Simulation summary

Within PET-OMat-S (machine-learned potential), Mg<sub>2</sub>ZnO<sub>3</sub> (magnesium zinc oxide) [P-3m1] ((0001) biaxial strain, ε = +2%) is found to have a strain energy per atom of 8.210 meV/atom and a half-trace of the in-plane stress tensor (compression negative) of 6.507 GPa.

Cs2Pb2Cl3Br3 [Pmmm] (+0.8% uniaxial strain along [010]) was studied in SevenNet-0 (machine-learned potential), where its strain energy per atom equals 0.323 meV/atom and its uniaxial tensile stress (negative in compression) equals 0.316 GPa.

Within PET-MAD-S 1.6 (machine-learned potential), 2H-SiC [P6<sub>3</sub>mc] ((10-10) biaxial strain, ε = +1.2%) is found to have a strain energy per atom of 4.545 meV/atom and a half-trace of the in-plane stress tensor (compression negative) of 5.833 GPa.

Ag<sub>2</sub>LiCl<sub>2</sub>Br [P3m1] ((0001) biaxial strain, ε = +3%) was studied in PET-MAD-S 1.6+D3(BJ) (machine-learned potential), where its strain energy per atom equals 4.694 meV/atom and its half-trace of the in-plane stress tensor (compression negative) equals 1.158 GPa.

Sn<sub>2</sub>GeSi [P3m1] ((0001) biaxial strain, ε = +1.5%) was studied in DFT-PBEsol, where its strain energy per atom equals 4.741 meV/atom and its half-trace of the in-plane stress tensor (compression negative) equals 1.785 GPa.

Within PBE+D3(BJ), CuC5N3H4S [P21] (+0.5% biaxial strain in the (001) plane) is found to have a strain energy per atom of 0.027 meV/atom and a half-trace of the in-plane stress tensor (compression negative) of 0.197 GPa.

Within MACE-MPA-0 (machine-learned potential), ZrTiSi<sub>2</sub> (zirconium titanium silicide) [P2<sub>1</sub>/m] ((001) biaxial strain, ε = +0.8%) is found to have a strain energy per atom of 1.706 meV/atom and a half-trace of the in-plane stress tensor (compression negative) of 2.080 GPa.

Al<sub>3</sub>PAs<sub>2</sub> [Imm2] (+2% [100] uniaxial strain) was studied in revPBE, where its strain energy per atom equals 3.002 meV/atom and its uniaxial tensile stress (negative in compression) equals 2.103 GPa.